crystal; symmetry; system; functional; remark; effective activation energy at 300 °C of diffusion by the Sc vacancy, formation plus migration (along b) [eV]; effective activation energy at 300 °C of diffusion by the Sc antisite-vacancy pair, formation plus migration (along b) [eV]; effective activation energy at 300 °C of diffusion by the Sc interstitial, formation plus migration (along b) [eV]
ScSi (scandium monosilicide); Cmcm; 0.2 at.% excess Si; RPBE + dilute-defect thermodynamics; the same calculation in r2SCAN missed its lab check on diffusion in compounds; 3.26; 12.12; 8.41